CeTh$_{7}$O$_{16}$ (#225); r2SCAN; electronic contribution to the dielectric constant 4.83; frequency of the lowest Γ-point optical mode 93 cm⁻¹; maximum phonon frequency ω$_{max}$ at Γ (with NAC) 596 cm⁻¹
Ba8HfIr4Ta3O24 (Pm-3m); r2SCAN; D$_{calc}$ 9.18 g/cc; energy relative to competing phases 19 meV atom⁻¹; atomisation energy per atom 6.27 eV per atom; D(E$_{F}$) 0.17 per eV per atom
Si3O3N2 (Ima2); r2SCAN; modulus of rigidity 75 GPa; Young's modulus E 191 GPa
CuScHf2N4 (Cmmm); r2SCAN; D$_{calc}$ 9.21 g/cc; energy relative to competing phases 196 meV atom⁻¹; atomisation energy per atom 6.42 eV per atom; D(E$_{F}$) 0.17 per eV per atom
Sc$_{2}$NiAl$_{8}$ (#123); r2SCAN; mean atomic volume 16 Å³ per atom
MgZrAs$_{2}$ (#166); r2SCAN; mean atomic volume 21 Å³ per atom
Cu12Zn6Ge5PoSe24 (C2); HSE06; magnetic moment per atom 0.0 μ_B/atom
AgBi$_{2}$Te$_{4}$(601) surface (#12); r²SCAN+rVV10; surface energy γ 0.3 J m-2
cubic copper(I) selenide; r2SCAN; modulus of rigidity 9 GPa; Young's modulus E 27 GPa
wurtzite-derived zinc antimony nitride(100) surface; the study of adsorption in HSE06+D4 (starting from r²SCAN+rVV10's structures); HSE06-D4 E$_{ad}$ of O 2.64 eV; HSE06-D4 E$_{ad}$ of S 0.10 eV; oxygen adsorption energy minus sulfur adsorption energy using HSE06 with the D4 dispersion correction 2.54 eV
PbZn$_{2}$Re$_{2}$TeO$_{14}$ (#163); r²SCAN+rVV10; calculated bandgap 2.3 eV
CuCd$_{2}$InS$_{4}$ (#121); r2SCAN; magnetic moment per atom 0.0 μ_B/atom